Simulation summary

monoclinic HfZr₂CrN₄ (C2) by MACE-MPA-0 (machine-learned potential) (remark: without LO-TO splitting) -> top optical phonon 542 cm⁻¹
Ga2Al2NP3 (Cm) by GFN1-xTB (tight binding) (remark: without LO-TO splitting) -> top optical phonon 404 cm⁻¹
rhombohedral Mg₂ScVO₆ (R3) by DFT-PBEsol (remark: without LO-TO splitting) -> top optical phonon 728 cm⁻¹
BaZrP2 (R-3m) by DFT-PBEsol (remark: without LO-TO splitting) -> top optical phonon 311 cm⁻¹